We ran r2SCAN meta-GGA on monoclinic TaW in P21/m and found that its ε_2 at 3 eV excluding the intraband (Drude) term is 18 and its ε_2 at 5 eV excluding the intraband (Drude) term is 16.
When tetragonal Li10Zn4O9 in P42/nmc is calculated with r2SCAN meta-GGA, the mean atomic volume is 9.4 Å3/atom.
When tetragonal Zr4FeAu in P4/mcc is calculated with r2SCAN meta-GGA, the Fe spin moment magnitude (with SOC) is 1.27 μB.
When orthorhombic TiCoB in Pnma is calculated with r2SCAN meta-GGA, the shortest Co–B bond length is 2.07 Å and the shortest Ti–B bond length is 2.36 Å.
We ran r2SCAN meta-GGA on rhombohedral K2PaOs3O12 in R-3m and found that its mean atomic volume is 15.5 Å3/atom.
When tetragonal Sc5Ru4Zn in P4/mmm is calculated with r2SCAN meta-GGA, the unscreened Drude ħω_p is 5.77 eV, the smallest principal value of unscreened ħω_p is 5.39 eV, the position of the lowest plasmon resonance is 11.65 eV, the α_s (opaque sample) is 42 %, the visible light transmittance of a 10 nm film is 32 % and the width of the hyperbolic frequency range is 0.00 eV.
We ran r2SCAN+rVV10 on tetragonal BiIn3Te2 in I4/mmm and found that its ε_2 at 0.5 eV excluding the intraband (Drude) term is 20, its ε_2 at 0.75 eV excluding the intraband (Drude) term is 23, its ε_2 at 1 eV excluding the intraband (Drude) term is 21, its ε_2 at 1.25 eV excluding the intraband (Drude) term is 16, its ε_2 at 1.5 eV excluding the intraband (Drude) term is 17 and its ε_2 at 2 eV excluding the intraband (Drude) term is 22.
We ran r2SCAN meta-GGA on trigonal CeZnSiH in P3m1 and found that its cerium site moment is 0.92 μB.
We ran r2SCAN meta-GGA on tetragonal LaSc3Ag4 in P4/mmm and found that its La 5d orbital occupancy per atom is 2.6, its DOS-weighted average of E − E_F over occupied La 5d states is -1.91 eV, its La 4f orbital occupancy per atom is 0.2, its DOS-weighted average of E − E_F over occupied La 4f states is -1.66 eV, its Sc 3d orbital occupancy per atom is 1.8 and its DOS-weighted average of E − E_F over occupied Sc 3d states is -1.60 eV.
When monoclinic Ni4ZnN in C2/c is calculated with r2SCAN meta-GGA, the plasma energy is 2.94 eV, the v_F,rms is 2.44 ×10⁵ m/s, the ρ_0λ product is 15.0 ×10⁻¹⁶ Ω m², the minimum unscreened plasma frequency is 2.47 eV, the largest intraband plasma frequency is 3.47 eV and the ρλ product along the best axis is 11.0 ×10⁻¹⁶ Ω m².
We ran r2SCAN meta-GGA on Mg2AgIn3 in Pmm2 and found that its ε_2 at 0.5 eV excluding the intraband (Drude) term is 159, its ε_2 at 0.75 eV excluding the intraband (Drude) term is 64, its ε_2 at 1 eV excluding the intraband (Drude) term is 39, its ε_2 at 1.25 eV excluding the intraband (Drude) term is 27, its ε_2 at 1.5 eV excluding the intraband (Drude) term is 21 and its ε_2 at 2 eV excluding the intraband (Drude) term is 14.
When RbYbCoO3 in Cmcm is calculated with r2SCAN+U, the energy above the convex hull is 59 meV atom⁻¹, the crystal density is 6.09 g cm⁻³ and the E_form (SOC) is -2.226 eV/atom.